Computed values

r2SCAN gives CrRu2MgZn in Pmmn (remark: doubtful: it includes the strain energy of another functional's geometry) a formation enthalpy of 0.04 eV per atom.